DFT results

Compound & Symmetry & Theory & Remark & Result \\
\hline
Fe2Sb3 & R-3c & SevenNet-0 (machine-learned potential) & doubtful: it relaxed to a cell whose proportions differ from the given one's by over 8% & arithmetic mean of the Voigt and Reuss shear moduli 28.50 GPa; aggregate Young's modulus Y (VRH) 78.27 GPa; elastic stiffness c11 132.6 GPa; elastic stiffness c12 76.17 GPa; elastic stiffness c13 96.02 GPa; elastic stiffness c33 125.4 GPa \\
B2 WMo & - & LDA & - & atomic volume 15.2 A^3/atom \\
InSbSSe$_{2}$ & No. 156 & OFR2 & - & m$_{e}$* 0.17 mₑ \\
PtMnGe & No. 194 & LDA & - & bulk modulus K 165 GPa \\
AgLa$_{5}$Se$_{8}$ & No. 82 & HSE06 & - & cell parameter a 8.997 Å; unit-cell parameter c 9.111 Å; density 6.458 g/cc; mean nearest-neighbour (NN) spacing 2.989 Å \\
NbCs$_{2}$Br$_{4}$I$_{2}$ & No. 139 & r2SCAN & - & atomic volume 38.7 A^3/atom \\
BiRu$_{2}$BaP & No. 107 & PET-OMAD-S (machine-learned potential) & - & arithmetic mean of the Voigt and Reuss shear moduli 40.34 GPa; aggregate Young's modulus Y (VRH) 100.5 GPa; elastic stiffness c11 141.9 GPa; elastic stiffness c12 49.01 GPa; elastic stiffness c13 46.90 GPa; elastic stiffness c33 66.25 GPa \\
Fe$_{3}$CrNb$_{4}$ & No. 123 & PBEsol & - & magnetization M 0.27 μB/atom \\